We ran derived from G0W0@HSE06 on CdBeS2 (space group I-42d) and found that its G0W0 correction to the HSE06 band gap is 0.64 eV. We ran r2SCAN on VCo$_{2}$Se$_{3}$ (space group P6$_{3}$/mmc, #194) and found that its formation enthalpy is -0.50 eV/atom. We ran derived from DFT (r2SCAN) on Ba8Bi4O17 (space group Cm) and found that its band gap of the r2SCAN starting point for G0W0 is 1.31 eV. When V$_{3}$TiO$_{9}$ (space group C2/m, #12) is calculated with r2SCAN+U, the average volume per atom is 12.0 Å3/atom.